{"formula": "perovskite BaTiO3:Mg,Ta (1 Mg_Ti + 2 Ta_Ti per 8 f.u.)", "case": "lowest arrangement found, stress-free, space group Cm", "xc": "r2SCAN+rVV10", "remark": "not checked against measurements", "computed band gap [eV]": 2.59}
{"formula": "polar orthorhombic (Pca21) HfO2 with Gd on 3.12% of the cation sites and Nb on 3.12% of the cation sites", "case": "stress-free, one quasi-random Hf30GdNbO64 cell, uniform polarization reversal with the polar and spacer layers swapping roles", "xc": "HSE06 on r2SCAN+rVV10 geometries", "remark": "another path to the same state is lower; 4f levels left out", "computed band gap (at the transition state) [eV]": 5.07}
{"formula": "polar orthorhombic (Pca21) ZrO2 with Al on 6.25% of the cation sites and compensating vacancies on 1.56% of the O sites", "case": "(001) film at -3% biaxial strain, one quasi-random Zr30Al2O63 cell", "xc": "HSE06 on r2SCAN+rVV10 geometries", "remark": "not checked against measurements", "computed band gap (counting any defect levels) [eV]": 5.20}
{"formula": "rutile TiO2 with 2 Al for Ti and 1 O vacancy in 16 formula units", "case": "lowest arrangement found, (101) film at -2% biaxial strain, space group P1", "xc": "HSE06 on r2SCAN+rVV10 geometries", "remark": "not checked against measurements; the rutile cell can't hold a distortion that may lower it; for one orientation of the dopants", "computed band gap [eV]": 3.54}
{"formula": "Mg-doped polar orthorhombic Hf0.5Zr0.5O2 (Pca2₁) with Mg on 3.12% of cation sites and charge-compensating vacancies on 1.56% of O sites", "case": "(111) film at +2% biaxial strain, one quasi-random Zr16Hf15MgO63 cell, lowest unconstrained path found for polarization reversal in 32 formula units", "xc": "HSE06 on r2SCAN+rVV10 geometries", "remark": "the saddle is unconfirmed", "computed band gap (at the transition state) [eV]": 5.70}
{"formula": "Si-doped wurtzite Al0.67Sc0.33N with Si on 18.8% of cation sites and charge-compensating vacancies on 6.25% of cation sites", "case": "stress-free, one quasi-random Al20Sc16Si9N48 cell", "xc": "DFT-r2SCAN", "remark": "the same calculation in HSE06 missed its lab check", "computed band gap (counting any defect levels) [eV]": 2.45}
{"formula": "Pca2₁ Hf0.5Zr0.5O2 with 6.25% Ge on the cation sites", "case": "(111) film at -1% biaxial strain, one quasi-random Hf15Zr15Ge2O64 cell", "xc": "DFT (LDA)", "remark": "not checked against measurements", "computed band gap (counting any defect levels) [eV]": 3.75}
{"formula": "P42/nmc tetragonal Hf0.5Zr0.5O2 containing 6.25% silicon on the metal sites", "case": "clamped to the polar phase's (001) plane at +1% biaxial strain, in its own lowest orientation, one quasi-random Hf15Zr15Si2O64 cell", "xc": "DFT-PBEsol", "remark": "not checked against measurements; the tetragonal cell is distorted, and is tetragonal only on average", "computed band gap (counting any defect levels) [eV]": 4.10}